Simulation summary

According to r2SCAN meta-GGA, tetragonal Pt12In3Ga [#123] has a volume per atom of 15.9 Å³/atom.
According to r2SCAN meta-GGA, hexagonal Ti5CuSn3 [#193] has a volume per atom of 17.8 Å³/atom.
According to r2SCAN meta-GGA, tetragonal CoNiZn2 [#139] has a volume per atom of 11.9 Å³/atom.
According to r2SCAN meta-GGA, monoclinic K3La(AsO4)2 [#4] has a volume per atom of 15.9 Å³/atom.